DFT results

Ti4WCo3 [P4/mmm], (110) surface, 8.5 Å film by r2SCAN+rVV10 → workfunction 4.42 eV
TaRuAu [No. 107], (1 1 0) facet, slab thickness = 9.3 Å by WC (remark: doubtful: it includes the strain energy of another functional's geometry) → E$_{surf}$ 2.09 J m-2
Au$_{3}$In$_{3}$Sn$_{2}$, (110) surface slab, thickness ≈ 10 Å, indexed as {110} in the underlying tetragonal cell, Sb substituted for the outermost In by DFT (PBEsol) → ⟨d$_{NN}$⟩ 2.892 Å, vertical distance between the top and bottom atoms 7.397 Å, shortest interatomic distance between a substituted site and the remainder of the film 2.729 Å
SrCaHgP$_{2}$ [No. 36], (0 1 0) facet, slab thickness = 8.3 Å by hybrid DFT (HSE06) → calculated lowest direct bandgap 1.024 eV
LaPdGeP [P4/nmm], (100) surface, 6.2 Å film by vdW-DF-cx (remark: doubtful: it includes the strain energy of another functional's geometry) → E$_{surf}$ 1.44 J m-2
GaAl$_{3}$PAs$_{3}$ [No. 156] by DFT (LDA) → calculated largest eigenvalue gap in the neighborhood of the Fermi level 1.181 eV, calculated highest occupied to lowest unoccupied eigenvalue gap 1.181 eV
InAl$_{5}$As$_{6}$ [No. 5], (1 0 0) facet, slab thickness = 12.2 Å by hybrid DFT (HSE06) → VBM depth below vacuum 5.77 eV
α-dilithium oxide, (1 1 0) facet, slab thickness = 4.9 Å by vdW-DF3-opt1 → VBM depth below vacuum 5.00 eV
zirconium trisulphide [No. 11], La substituting for Zr (LaZr), 1-in-8 replacement by BEEF-vdW → net magnetic moment of the simulation cell (spin only) 0.999 Bohr magnetons, maximum site-projected spin moment 0.070 Bohr magnetons
ordered Hf$_{0.8}$Ti$_{0.2}$C [No. 87], (1 0 0) facet, slab thickness = 3.6 Å by SG4 (remark: doubtful: it includes the strain energy of another functional's geometry) → E$_{surf}$ 2.82 J m-2
TaRhAl$_{2}$ [No. 123], (1 1 0) facet, slab thickness = 16.5 Å by HSEsol → workfunction 4.47 eV
MgPd$_{2}$Ga [No. 123] by DFT (PBEsol) → density of states within about 0.4 eV of the Fermi energy 0.407 states/eV per atom